Computed values

VTaSe4 (Cmmm), under uniaxial strain of +1.5% in the [001] direction
functional: PBE
magnetic moment: 0.3 μB per atom

Sr3CdFe2O6 (C2/m), biaxial ε∥ = +1.6%, (100) plane
functional: SCAN
magnetic moment: 0.6 μB per atom

Ba2CoTaO6 (P4/mmm)
functional: LDA
magnetic moment: 0.2 μB per atom

BaCaMn2O6 (P-6m2), on the lattice of BaSrMn2O6
functional: r2SCAN
magnetic moment: 0.6 μB per atom